compound  symmetry  case  functional  remark  result  observed
CdCl2  Fm-3m, #225  -  PBE+D3(BJ)  -  density ρ 4.408 g/cm3; average nearest-neighbor distance 2.820 Å; a-axis length 6.512 Å; d_min(Cd–any atom) 2.820 Å  CdCl2 (R-3m): density = 4.05 g/cm³ (given as relative density)
GePSe3  P2_1/c, #14  -  HSE06@PBE  -  computed band gap E_g 2.2 eV  -
InSc3O6  Cm, #8  -  vdW-DF2  -  m_h* (harmonic average over directions) 2.646 mₑ  -
Zr3SnO8  Immm, #71  -  r2SCAN meta-GGA  -  static dielectric constant ε_0 28  -
ReMoO6  P4mm, #99  -  PET-OMAD-S (machine-learned potential)  without LO-TO splitting  highest optical phonon frequency at Γ 956 1/cm  -
Ga2AlN3  P3m1  at 4 GPa  GGA-PBEsol  -  relative volume variation -1.961 %  -
tetragonal MoSi2  -  at 16 GPa  GGA-PBEsol  -  average DOS within approximately ±0.2 eV of the Fermi level 0.084 states/eV per atom  -
MoReS4  R3m, #160  at 3 GPa  rev-vdW-DF2  -  average DOS within approximately ±0.2 eV of the Fermi level 0.619 states/eV per atom  -
HfWO5  I4mm  at 20 GPa  HSE06 hybrid DFT  -  computed E_g (direct) 2.868 eV  -
SnScSbTe4  -  2D sheet  DFT-LDA  -  conduction-band effective mass 0.16 mₑ  -
Hf4SSe6Te  P3m1, #156  -1.5% uniaxial strain along [1-100]  PBE+D3(BJ)  -  cell volume per atom 24 Å³ per atom  -
Sn2SiGe3  P3m1  +2% biaxial strain in the (0001) plane, other dimensions held  r2SCAN+rVV10  -  average DOS within approximately ±0.2 eV of the Fermi level 0.039 states/eV per atom  -
CuGeAl2Te5  P3m1, #156  -  rev-vdW-DF2  -  formation energy per atom -0.2 eV/atom  -
MgSO4  Cmcm, #63  -  GGA-PBE  doubtful  m_h* (harmonic average over directions) 2.250 mₑ  -
TiMoAlC  P-6m2, #187  at 8 GPa  PBEsol+SOC  -  average DOS within approximately ±0.2 eV of the Fermi level 0.507 states/eV per atom  -
YHfRu2  P4/mmm  -  GGA-PBE  -  cell volume per atom 18 Å³ per atom  -